Calculated properties

formula & system & functional & remark & binding energy E_b of the oxygen 1s level with respect to the vacuum level of the surface without adsorbates (calibrated to one measured line) [eV] & O 1s BE shift from the substrate signal [eV] \\
\hline
α-cristobalite SiO2(101) with 4.9 single silanols per nm² & surface O atom (bonded to Si, and to Ti of the adsorbate; 0.1 Å below the adsorbate-free surface's top heavy atom) beside reacted Ti(NEtMe)4 (turned into C12H33N4Ti (with H from the slab, on O)), coverage 0.61 per nm² & PBEsol ΔSCF on r2SCAN+rVV10 geometries & its lab check passed, but had no case like this; other products may be lower & 535.71 & -2.24 \\
α-Al2O3 (0001) (hydroxylated, bridging OH: 15.3 nm⁻²) & surface O atom (bonded to 2 Al, and to Mo of the adsorbate; level with the adsorbate-free surface's top heavy atom) beside the adsorbed product of the step O-H* + MoOCl4 → O-MoOCl3* + HCl, at a coverage of 0.73/nm² & HSE06 ΔSCF on r2SCAN+rVV10 geometries & its lab check passed, but had no case like this; the product may have lower forms & 534.67 & 0.51 \\
hydroxylated monoclinic HfO2 (-111) facet with 2.3 terminal OH and 2.3 μ-OH groups per nm² & surface O atom (bonded to 3 Hf, and to Hf of the adsorbate; 1.5 Å below the adsorbate-free surface's top heavy atom) beside the adsorbed product of the step O-H* + O-Hf(C5H5)(NMe2)2* → (O)2Hf(C5H5)(NMe2)* + HNMe2 (earlier: HfCp(NMe2)3 binds at O-H and loses NMe2 as HNMe2), at a coverage of 0.76/nm² & PBEsol ΔSCF on r2SCAN+rVV10 geometries & its lab check passed, but had no case like this; the product may have lower forms & 534.85 & -0.50 \\
amorphous InGaZnO4 surface with OH at an areal density of 6.9 nm⁻² & surface O atom (bonded to H and Ga, and to Zn of the adsorbate; donating an H bond to O; 0.2 Å above the adsorbate-free surface's top heavy atom) beside intact adsorbed ZnMe2, at a coverage of 0.86/nm² & HSE06 ΔSCF on r2SCAN+rVV10 geometries & its lab check passed, but had no case like this; one small patch, and a learned potential made the glass; the surface is metastable, as it has a lower form & 536.59 & 2.05 \\